Simulation summary

[r2SCAN] (100) BaAl2Ge2 surface (I4/mmm), 8.5 Å thick film: WF = 3.8 eV
[HSE06] YRu2GeC (Cmcm), neutral C(i) defect, supercell of 30 atoms: near-Fermi-level density of states (DOS, window half-width ≈ 0.4 eV) = 0.353 states/eV per atom
[r2SCAN] (100) Mg2HfO4 surface (C2/m), 10.6 Å thick film: electron affinity = 2.0 eV
[HSE06] Ti3Te (Pm-3n): formation enthalpy = -0.4 eV/atom
[PBEsol] orthorhombic KNbO3, C(O) defect (6-fold site), substitution level 1/18: net magnetic moment of the simulation cell (spin only) = 2 μ_B
[r2SCAN] V6CrRu (P4/mmm): a = 4.176 Å, unit-cell edge length c = 5.922 Å, density = 7.374 g/cc, mean nearest-neighbor separation = 2.553 Å, average nearest-neighbor distance around Ru (CN = 8) = 2.574 Å
[HSE06] (11-20) Ba2SrCa surface (R3m), 8.3 Å thick film (remark: doubtful: the cells may differ in a second way, such as a distortion that only some of them made, so their differences needn't come from the stated change): near-Fermi-level density of states (DOS, window half-width ≈ 0.2 eV) = 1.205 states/eV per atom
[GAM] (001) Sc5Rh6Ga surface (Immm), 6.7 Å thick film: near-Fermi-level density of states (DOS, window half-width ≈ 0.2 eV) = 0.646 states/eV per atom